Relaxed structures from a DFT study of these cases:
- a Si vacancy with added H near the interface of nitrided SiO2 on 4H-SiC(11-20)
- a Si vacancy near the interface of nitrided SiO2 on 4H-SiC(11-20)

They can include metastable forms and reference structures, such as a clean host or a free molecule. Learned potentials proposed many of the starting structures, and made any amorphous part.

A periodic cell (C68H5N12O60Si106, net moment 1 μB), relaxed in r2SCAN:
251
Lattice="10.6618 0 0 0 10.0772 0 0.2082 1.0451 27.3764" pbc="T T T"
Si 2.634 0.171 0.597
C 2.723 2.131 0.56
Si 0.948 2.881 0.634
Si 8.016 0.401 0.726
Si 9.95 5.386 0.681
Si 6.196 7.817 0.711
C 6.302 9.69 0.701
Si 6.267 2.854 0.781
Si 4.587 5.287 0.776
Si 0.934 7.842 0.77
N 1.004 9.605 0.849
N 7.852 2.151 0.908
N 0.875 4.644 0.852
N 6.211 4.606 0.897
N 4.623 7.039 0.906
N 10.008 7.137 0.899
C 0.04 2.128 2.131
C 8.933 4.668 2.123
C 3.617 9.659 2.127
Si 0.074 0.239 2.169
Si 5.375 0.264 2.199
C 5.346 2.147 2.244
Si 3.581 2.745 2.201
Si 8.911 2.778 2.175
C 3.582 4.642 2.218
Si 1.818 5.273 2.202
Si 7.163 5.285 2.197
C 1.873 7.154 2.219
C 7.203 7.172 2.153
Si 3.644 7.753 2.207
Si 8.978 7.799 2.18
C 8.961 9.701 2.157
Si 2.718 0.219 3.71
Si 8.068 0.248 3.734
C 2.693 2.118 3.725
C 8.063 2.151 3.75
Si 0.917 2.752 3.721
C 0.933 4.645 3.747
Si 9.82 5.283 3.726
C 9.828 7.184 3.75
Si 6.296 7.799 3.733
C 0.937 9.687 3.739
C 6.285 9.691 3.728
Si 6.27 2.767 3.762
C 6.284 4.661 3.759
Si 4.493 5.274 3.761
C 4.515 7.176 3.766
Si 0.955 7.794 3.753
Si 0.059 0.239 5.282
Si 5.392 0.24 5.272
C 0.049 2.133 5.275
C 5.38 2.135 5.288
Si 3.598 2.751 5.274
Si 8.937 2.761 5.289
C 3.603 4.641 5.289
C 8.938 4.651 5.274
Si 1.825 5.273 5.284
Si 7.163 5.282 5.291
C 1.839 7.17 5.287
C 7.173 7.177 5.279
Si 3.617 7.797 5.289
Si 8.948 7.8 5.286
C 3.612 9.686 5.263
C 8.943 9.689 5.278
C 2.715 2.133 6.819
C 8.047 2.137 6.829
Si 0.939 2.756 6.816
Si 6.27 2.761 6.824
C 0.94 4.645 6.823
C 6.274 4.65 6.827
Si 4.496 5.276 6.825
Si 9.828 5.279 6.818
C 4.501 7.173 6.827
C 9.833 7.174 6.823
Si 0.948 7.797 6.82
Si 6.275 7.801 6.814
C 0.945 9.685 6.826
C 6.275 9.687 6.812
Si 2.72 10.316 6.813
Si 8.053 10.319 6.82
Si 5.386 10.32 8.348
C 5.38 2.135 8.354
C 10.713 2.132 8.358
Si 3.604 2.758 8.363
Si 8.936 2.756 8.37
C 3.608 4.648 8.361
C 8.938 4.646 8.359
Si 1.83 5.276 8.359
Si 7.163 5.28 8.363
C 1.84 7.171 8.351
C 7.167 7.176 8.353
Si 3.614 7.799 8.361
Si 8.944 7.797 8.358
C 3.609 9.687 8.357
C 8.942 9.685 8.361
Si 10.718 10.317 8.37
C 2.712 2.133 9.908
C 8.045 2.131 9.913
Si 0.934 2.751 9.901
Si 6.266 2.761 9.889
C 0.94 4.64 9.894
C 6.274 4.643 9.893
Si 4.5 5.276 9.899
Si 9.826 5.27 9.901
C 4.505 7.176 9.904
C 9.844 7.168 9.883
Si 0.954 7.797 9.883
Si 6.267 7.816 9.896
C 0.946 9.684 9.919
C 6.275 9.694 9.885
Si 2.721 10.318 9.905
Si 8.057 10.314 9.905
C 7.297 7.099 11.277
C 10.714 2.124 11.442
C 5.379 2.163 11.419
C 3.618 4.647 11.428
C 8.939 4.623 11.448
Si 1.837 5.266 11.424
Si 7.162 5.253 11.438
C 1.834 7.176 11.403
Si 3.619 7.811 11.436
Si 8.997 7.809 11.441
C 3.609 9.703 11.449
Si 5.39 10.346 11.408
Si 8.93 2.735 11.467
Si 3.592 2.765 11.451
C 8.945 9.691 11.451
Si 10.726 10.307 11.478
C 6.276 9.812 12.946
C 2.677 2.144 13.039
C 8.03 2.13 13.045
Si 0.903 2.719 13.01
Si 6.255 2.775 12.981
C 0.945 4.625 12.974
C 6.272 4.673 13.008
Si 4.475 5.28 12.995
Si 9.856 5.267 12.96
C 4.339 7.114 13.004
C 9.903 7.158 12.955
Si 1.012 7.791 12.974
Si 2.716 10.339 13.006
Si 8.071 10.298 13.021
H 6.2 8.723 13.068
C 0.962 9.674 13.078
N 10.594 1.998 14.324
N 5.232 2.179 14.277
N 3.497 4.618 14.319
N 2.019 7.113 14.253
N 7.404 7.103 14.301
Si 1.897 5.368 14.411
Si 7.271 5.367 14.447
Si 8.978 7.819 14.444
N 9.029 9.579 14.354
Si 5.349 10.498 14.389
Si 9.012 2.755 14.541
Si 3.643 2.878 14.478
C 9.024 4.645 14.549
Si 3.604 7.849 14.512
C 3.659 9.71 14.495
Si 10.615 10.329 14.566
H 3.141 10.071 15.393
O 6.348 10.116 15.591
O 0.94 5.144 15.731
H 8.433 2.253 15.807
O 6.475 4.964 15.797
O 9.713 7.119 15.755
Si 10.001 5.496 15.917
O 4.186 7.335 15.935
O 3.144 2.518 16.006
O 0.461 9.895 16.082
O 4.171 4.682 17.122
Si 5.753 5.055 17.221
Si 6.411 10.015 17.171
Si 3.348 3.323 17.417
O 9.553 5.056 17.41
Si 4.653 7.6 17.456
O 7.793 9.331 17.586
O 5.157 9.122 17.654
Si 0.547 9.972 17.716
O 6.437 1.411 17.782
O 5.856 6.565 17.777
O 0.411 1.446 18.121
O 1.918 3.585 18.094
O 6.428 3.998 18.233
O 1.97 9.428 18.264
O 4.24 2.506 18.507
O 3.446 7.334 18.495
O 10.095 9.149 18.575
Si 5.849 2.569 18.712
Si 0.959 2.662 19.015
Si 9.884 5.021 18.991
Si 8.54 9.28 19.011
O 0.443 6.046 19.32
O 10.334 3.536 19.447
Si 2.752 8.514 19.354
O 7.899 8.02 19.794
O 8.626 5.488 19.909
O 8.275 10.587 19.944
O 3.939 9.336 20.073
O 6.323 2.339 20.223
O 1.826 2.147 20.276
O 1.788 7.917 20.511
Si 0.666 6.789 20.747
Si 8.438 6.861 20.77
Si 7.218 1.208 20.963
O 9.904 7.4 21.237
Si 4.567 9.79 21.485
O 6.153 10.155 21.458
Si 2.356 1.833 21.754
O 3.756 1.05 21.864
O 1.046 5.712 21.903
O 7.466 6.625 22.03
O 8.068 1.962 22.122
O 1.181 0.968 22.471
O 4.311 8.588 22.536
O 2.638 3.173 22.624
O 9.692 4.116 22.645
O 7.011 4.218 22.939
Si 8.336 3.278 23.038
Si 0.189 5.157 23.166
Si 6.844 5.795 23.29
O 5.307 6.306 23.553
Si 4.946 7.883 23.84
O 10.183 6.369 23.972
O 6.399 8.532 24.056
Si 1.026 10.84 24.068
Si 2.316 3.393 24.195
O 1.208 4.549 24.255
O 10.138 10.717 24.436
O 1.914 9.585 24.522
O 8.593 2.79 24.569
O 7.693 5.986 24.667
O 1.649 2.058 24.819
O 7.563 10.526 25.016
O 3.607 3.742 25.086
Si 9.101 6.662 25.115
O 4.013 8.221 25.134
O 8.891 8.262 25.052
Si 8.899 1.334 25.193
Si 7.435 8.937 25.198
Si 2.854 9.17 25.769
Si 4.045 3.993 26.617
O 9.538 6.123 26.579
O 6.908 8.399 26.623
O 3.396 10.49 26.613
O 9.174 1.317 26.781
O 5.598 3.474 26.828
H 0.411 3.615 26.777
O 4.113 5.621 26.843
O 1.89 8.367 26.794
H 5.971 11.081 27.187

A periodic cell (C68H5N12O60Si106, net moment 1 μB), relaxed in r2SCAN:
251
Lattice="10.6618 0 0 0 10.0772 0 0.2082 1.0451 27.3764" pbc="T T T"
Si 2.633 0.168 0.597
C 2.722 2.129 0.56
Si 0.946 2.879 0.634
Si 8.014 0.399 0.726
Si 9.949 5.384 0.681
Si 6.195 7.814 0.711
C 6.301 9.688 0.701
Si 6.266 2.852 0.781
Si 4.586 5.285 0.776
Si 0.933 7.84 0.77
N 1.003 9.603 0.85
N 7.851 2.15 0.908
N 0.874 4.642 0.852
N 6.21 4.604 0.896
N 4.621 7.037 0.906
N 10.007 7.135 0.899
C 0.039 2.126 2.131
C 8.932 4.666 2.123
C 3.616 9.658 2.127
Si 0.073 0.237 2.169
Si 5.373 0.262 2.198
C 5.345 2.145 2.244
Si 3.58 2.743 2.2
Si 8.909 2.776 2.175
C 3.58 4.64 2.218
Si 1.817 5.271 2.202
Si 7.162 5.283 2.197
C 1.871 7.152 2.22
C 7.202 7.17 2.153
Si 3.643 7.751 2.207
Si 8.977 7.797 2.181
C 8.96 9.699 2.157
Si 2.716 0.217 3.709
Si 8.067 0.246 3.734
C 2.691 2.116 3.725
C 8.061 2.149 3.75
Si 0.916 2.75 3.721
C 0.932 4.643 3.747
Si 9.819 5.281 3.726
C 9.827 7.182 3.75
Si 6.295 7.797 3.733
C 0.935 9.685 3.739
C 6.283 9.689 3.728
Si 6.269 2.766 3.762
C 6.282 4.659 3.758
Si 4.492 5.273 3.761
C 4.514 7.174 3.765
Si 0.954 7.792 3.754
Si 0.057 0.238 5.282
Si 5.391 0.238 5.27
C 0.047 2.131 5.275
C 5.379 2.133 5.287
Si 3.597 2.749 5.274
Si 8.936 2.759 5.289
C 3.601 4.639 5.289
C 8.936 4.649 5.274
Si 1.823 5.271 5.285
Si 7.161 5.281 5.29
C 1.838 7.169 5.287
C 7.172 7.175 5.278
Si 3.616 7.795 5.289
Si 8.947 7.798 5.287
C 3.611 9.684 5.263
C 8.942 9.687 5.278
C 2.713 2.131 6.819
C 8.046 2.135 6.829
Si 0.937 2.755 6.817
Si 6.268 2.759 6.823
C 0.939 4.643 6.823
C 6.273 4.648 6.826
Si 4.494 5.274 6.825
Si 9.827 5.277 6.818
C 4.5 7.171 6.827
C 9.832 7.172 6.823
Si 0.947 7.795 6.821
Si 6.274 7.799 6.813
C 0.943 9.683 6.826
C 6.274 9.685 6.81
Si 2.719 10.315 6.812
Si 8.052 10.317 6.82
Si 5.384 10.318 8.344
C 5.378 2.132 8.353
C 10.711 2.13 8.358
Si 3.602 2.757 8.363
Si 8.934 2.754 8.37
C 3.606 4.646 8.361
C 8.936 4.644 8.36
Si 1.829 5.274 8.359
Si 7.162 5.278 8.363
C 1.838 7.17 8.352
C 7.166 7.173 8.352
Si 3.613 7.797 8.362
Si 8.944 7.795 8.36
C 3.607 9.687 8.355
C 8.94 9.683 8.362
Si 10.717 10.314 8.37
C 2.71 2.134 9.908
C 8.042 2.129 9.914
Si 0.932 2.751 9.901
Si 6.263 2.76 9.886
C 0.939 4.639 9.895
C 6.271 4.642 9.892
Si 4.498 5.277 9.898
Si 9.825 5.268 9.901
C 4.503 7.176 9.904
C 9.845 7.165 9.885
Si 0.957 7.794 9.888
Si 6.266 7.812 9.894
C 0.946 9.682 9.918
C 6.274 9.69 9.88
Si 2.719 10.318 9.903
Si 8.055 10.312 9.906
C 7.295 7.096 11.275
C 10.712 2.122 11.442
C 5.371 2.172 11.416
C 8.937 4.62 11.448
C 3.616 4.656 11.432
Si 7.16 5.248 11.437
Si 1.833 5.268 11.427
C 1.839 7.175 11.409
Si 3.618 7.804 11.443
Si 8.995 7.805 11.442
C 3.604 9.701 11.447
C 8.949 9.686 11.449
Si 5.378 10.344 11.39
Si 8.928 2.732 11.467
Si 3.586 2.773 11.452
Si 10.728 10.305 11.477
C 6.285 9.959 12.932
C 2.674 2.149 13.038
C 8.033 2.128 13.049
Si 0.901 2.72 13.01
Si 6.251 2.767 12.987
C 0.94 4.625 12.975
C 6.272 4.668 13.009
Si 4.48 5.297 12.993
Si 9.853 5.265 12.961
C 4.475 7.166 12.995
C 9.9 7.156 12.956
H 5.517 7.505 12.993
Si 1.009 7.789 12.977
Si 2.715 10.342 13.004
Si 8.091 10.283 13.023
C 0.963 9.675 13.077
N 2.01 7.113 14.249
N 10.595 1.997 14.326
N 5.223 2.194 14.293
N 3.492 4.637 14.312
N 7.407 7.103 14.321
Si 1.888 5.377 14.412
Si 8.983 7.815 14.448
N 9.036 9.575 14.359
Si 5.34 10.505 14.4
Si 9.014 2.752 14.547
Si 3.635 2.895 14.477
Si 7.272 5.359 14.452
Si 3.595 7.832 14.483
C 3.657 9.701 14.486
C 9.023 4.641 14.552
Si 10.622 10.328 14.568
H 3.136 10.053 15.387
O 6.349 10.118 15.589
O 0.938 5.137 15.734
H 8.436 2.249 15.813
O 6.474 4.958 15.801
O 9.714 7.115 15.759
Si 10 5.492 15.921
O 4.185 7.328 15.911
O 3.122 2.534 16
O 0.466 9.896 16.084
O 4.163 4.684 17.12
Si 5.746 5.054 17.222
Si 6.401 10.011 17.17
Si 3.336 3.328 17.415
O 9.547 5.05 17.412
Si 4.64 7.596 17.434
O 5.142 9.119 17.637
O 7.781 9.324 17.588
Si 0.545 9.976 17.718
O 6.426 1.406 17.784
O 5.844 6.566 17.77
O 0.403 1.451 18.118
O 1.909 3.591 18.1
O 6.417 3.997 18.236
O 1.966 9.44 18.275
O 4.229 2.503 18.5
O 3.429 7.333 18.47
O 10.089 9.152 18.572
Si 5.837 2.566 18.71
Si 0.951 2.663 19.017
Si 9.877 5.02 18.993
Si 8.534 9.28 19.011
O 0.437 6.044 19.319
Si 2.751 8.508 19.347
O 10.325 3.535 19.453
O 7.898 8.022 19.799
O 8.62 5.489 19.911
O 8.268 10.59 19.94
O 3.949 9.314 20.068
O 6.31 2.335 20.223
O 1.817 2.145 20.276
O 1.79 7.909 20.507
Si 0.665 6.785 20.745
Si 8.437 6.862 20.773
Si 7.211 1.207 20.96
O 9.905 7.398 21.238
Si 4.567 9.78 21.48
O 6.151 10.15 21.458
O 3.75 1.039 21.85
Si 2.352 1.827 21.751
O 1.044 5.707 21.901
O 7.466 6.626 22.034
O 8.062 1.961 22.118
O 1.178 0.963 22.472
O 4.309 8.584 22.538
O 2.642 3.164 22.625
O 9.69 4.112 22.644
O 7.009 4.217 22.938
Si 8.333 3.275 23.036
Si 0.187 5.153 23.164
Si 6.843 5.793 23.292
O 5.306 6.303 23.555
Si 4.944 7.88 23.842
O 10.182 6.364 23.972
O 6.397 8.529 24.057
Si 1.024 10.836 24.069
Si 2.316 3.387 24.194
O 1.208 4.543 24.25
O 10.136 10.713 24.437
O 1.913 9.581 24.523
O 8.591 2.786 24.567
O 7.692 5.982 24.669
O 1.649 2.054 24.819
O 7.562 10.523 25.016
O 3.606 3.739 25.086
Si 9.1 6.658 25.115
O 4.012 8.218 25.136
O 8.89 8.258 25.05
Si 8.898 1.331 25.193
Si 7.435 8.933 25.198
Si 2.853 9.168 25.77
Si 4.044 3.99 26.617
O 9.537 6.12 26.579
O 6.908 8.396 26.623
O 3.394 10.488 26.613
O 9.172 1.316 26.78
O 5.596 3.472 26.828
H 0.41 3.614 26.777
O 4.112 5.619 26.842
O 1.889 8.364 26.795
H 5.97 11.079 27.186

A periodic cell (C68H5N12O60Si106, charge +1), relaxed in r2SCAN:
251
Lattice="10.6618 0 0 0 10.0772 0 0.2082 1.0451 27.3764" pbc="T T T"
Si 2.627 0.167 0.594
C 2.717 2.127 0.562
Si 0.941 2.875 0.63
Si 8.011 0.396 0.723
Si 9.941 5.382 0.676
Si 6.188 7.814 0.713
C 6.296 9.686 0.705
Si 6.261 2.849 0.78
Si 4.581 5.282 0.777
Si 0.928 7.838 0.763
N 7.846 2.146 0.91
N 0.866 4.638 0.851
N 6.204 4.601 0.901
N 4.616 7.033 0.915
N 10.002 7.132 0.901
N 0.998 9.6 0.851
C 0.034 2.122 2.132
C 8.926 4.662 2.124
C 3.61 9.654 2.131
Si 0.067 0.234 2.165
Si 5.367 0.259 2.199
C 5.34 2.142 2.247
Si 3.574 2.739 2.199
Si 8.905 2.772 2.172
C 3.574 4.636 2.222
Si 1.811 5.268 2.197
Si 7.157 5.279 2.197
C 1.865 7.148 2.218
C 7.195 7.167 2.161
Si 3.636 7.748 2.208
Si 8.971 7.794 2.178
C 8.954 9.695 2.158
Si 2.71 0.212 3.707
Si 8.061 0.242 3.73
C 2.686 2.111 3.729
Si 0.91 2.745 3.716
C 0.926 4.638 3.746
Si 9.813 5.276 3.721
Si 0.947 7.787 3.746
Si 6.287 7.794 3.738
C 0.93 9.68 3.739
C 6.277 9.684 3.734
C 8.055 2.144 3.751
Si 6.263 2.761 3.761
C 6.276 4.655 3.763
Si 4.485 5.267 3.76
C 4.508 7.169 3.774
C 9.819 7.177 3.752
Si 0.051 0.232 5.275
Si 5.384 0.232 5.271
C 0.041 2.125 5.274
C 5.373 2.127 5.292
Si 3.591 2.743 5.272
Si 8.93 2.753 5.284
C 3.595 4.633 5.294
C 8.93 4.643 5.274
Si 1.817 5.264 5.276
Si 7.156 5.274 5.29
C 1.831 7.162 5.283
C 7.165 7.169 5.298
Si 3.608 7.79 5.292
Si 8.94 7.794 5.283
C 3.605 9.678 5.269
C 8.935 9.681 5.279
C 2.708 2.124 6.824
C 8.038 2.128 6.829
Si 0.931 2.747 6.809
Si 6.262 2.752 6.821
C 0.932 4.635 6.819
C 6.266 4.643 6.832
Si 4.488 5.265 6.825
Si 9.82 5.269 6.81
C 4.492 7.163 6.845
C 9.823 7.165 6.824
Si 0.94 7.788 6.805
Si 6.259 7.797 6.827
C 0.938 9.676 6.825
C 6.266 9.679 6.822
Si 2.713 10.307 6.812
Si 8.045 10.312 6.813
Si 1.821 5.262 8.345
C 1.832 7.159 8.336
C 5.374 2.126 8.36
C 10.702 2.121 8.354
Si 3.597 2.748 8.362
Si 8.927 2.745 8.362
C 3.601 4.639 8.368
C 8.928 4.634 8.356
Si 7.156 5.264 8.363
C 7.158 7.162 8.393
Si 3.606 7.79 8.372
Si 8.931 7.792 8.351
C 3.603 9.675 8.368
C 8.932 9.677 8.359
Si 5.379 10.312 8.351
Si 10.708 10.31 8.358
Si 0.929 7.792 9.838
C 2.702 2.119 9.911
C 8.04 2.123 9.916
Si 0.924 2.734 9.89
Si 6.259 2.748 9.89
C 0.924 4.622 9.878
C 6.27 4.636 9.896
Si 4.494 5.258 9.905
Si 9.813 5.255 9.887
C 9.824 7.154 9.869
Si 6.254 7.823 9.938
C 0.936 9.674 9.912
C 6.269 9.689 9.899
Si 2.71 10.307 9.903
Si 8.055 10.307 9.9
C 4.504 7.161 9.953
C 7.326 7.086 11.335
C 1.804 7.157 11.326
C 10.712 2.111 11.44
C 5.366 2.153 11.423
Si 3.581 2.745 11.45
C 3.597 4.627 11.426
C 8.941 4.616 11.448
Si 1.819 5.241 11.389
Si 7.163 5.227 11.44
Si 3.543 7.809 11.422
Si 9.035 7.805 11.449
C 8.944 9.684 11.448
Si 5.381 10.34 11.417
Si 8.927 2.729 11.463
C 3.599 9.688 11.464
Si 10.723 10.3 11.469
Si 1.038 7.8 12.872
C 8.022 2.144 13.039
Si 0.9 2.693 13.008
Si 6.244 2.78 12.974
C 0.949 4.6 12.956
C 6.23 4.682 12.987
Si 4.419 5.222 13.006
Si 9.864 5.264 12.956
C 9.973 7.154 12.952
C 6.269 9.818 12.954
Si 2.719 10.332 13.016
Si 8.066 10.312 13.009
C 2.678 2.123 13.051
C 3.92 7.037 13.135
H 6.23 8.731 13.1
C 0.975 9.659 13.084
N 2.36 7.023 13.957
N 7.384 7.119 14.036
N 10.584 1.99 14.322
N 5.256 2.18 14.294
N 3.497 4.547 14.337
N 9.014 9.584 14.324
Si 1.932 5.303 14.361
Si 7.258 5.441 14.382
Si 8.915 7.822 14.362
Si 5.388 10.517 14.411
Si 3.651 2.824 14.504
Si 9.003 2.772 14.541
C 9.019 4.666 14.536
C 3.675 9.768 14.538
Si 10.598 10.314 14.572
Si 3.729 7.959 14.672
H 3.174 10.161 15.433
O 6.338 10.053 15.614
O 6.468 5.072 15.749
O 0.953 5.377 15.659
O 9.591 7.156 15.721
H 8.421 2.27 15.804
Si 9.973 5.562 15.892
O 3.171 2.483 16.034
O 4.171 7.386 16.084
O 0.462 9.868 16.074
O 4.209 4.681 17.097
Si 5.79 5.066 17.196
Si 6.464 10.012 17.199
Si 3.393 3.325 17.432
O 9.619 5.087 17.39
Si 4.717 7.61 17.607
O 7.865 9.359 17.579
O 6.475 1.427 17.748
Si 0.578 9.956 17.716
O 5.902 6.547 17.829
O 5.24 9.123 17.762
O 0.485 1.437 18.1
O 1.954 3.597 18.084
O 6.496 3.99 18.158
O 1.999 9.364 18.22
O 4.295 2.527 18.52
O 3.521 7.333 18.642
O 10.137 9.152 18.6
Si 5.909 2.584 18.694
Si 0.996 2.664 19.007
Si 9.92 5.031 18.983
Si 8.578 9.282 19.027
O 0.475 6.05 19.339
O 10.358 3.533 19.407
Si 2.75 8.537 19.406
O 7.911 8.016 19.773
O 8.645 5.487 19.88
O 8.305 10.584 19.959
O 3.888 9.437 20.1
O 6.397 2.372 20.198
O 1.857 2.157 20.271
O 1.765 7.954 20.544
Si 0.667 6.799 20.771
Si 8.437 6.852 20.756
Si 7.248 1.225 20.968
O 9.894 7.395 21.238
O 6.154 10.192 21.442
Si 4.566 9.845 21.508
Si 2.361 1.862 21.767
O 3.778 1.109 21.921
O 1.052 5.728 21.927
O 7.452 6.613 22.002
O 8.089 1.971 22.134
O 1.187 0.979 22.464
O 4.319 8.617 22.529
O 2.602 3.215 22.626
O 9.693 4.135 22.658
O 7.008 4.22 22.942
Si 8.34 3.291 23.052
Si 0.188 5.174 23.187
Si 6.837 5.8 23.279
O 5.302 6.32 23.537
Si 4.945 7.896 23.831
O 10.181 6.394 23.979
O 6.399 8.542 24.053
Si 1.02 10.848 24.061
Si 2.301 3.409 24.204
O 1.196 4.567 24.287
O 10.13 10.725 24.426
O 1.904 9.591 24.52
O 8.593 2.801 24.583
O 7.688 6.003 24.652
O 1.64 2.066 24.816
O 7.555 10.537 25.025
O 3.601 3.742 25.087
Si 9.092 6.675 25.116
O 4.008 8.227 25.125
O 8.886 8.276 25.069
Si 8.897 1.339 25.194
Si 7.428 8.946 25.203
Si 2.847 9.172 25.761
Si 4.04 3.99 26.616
O 9.522 6.121 26.579
O 6.893 8.399 26.624
O 3.39 10.487 26.614
O 9.175 1.312 26.784
O 5.591 3.469 26.832
H 0.4 3.606 26.778
O 4.106 5.618 26.847
O 1.885 8.365 26.79
H 5.964 11.076 27.191
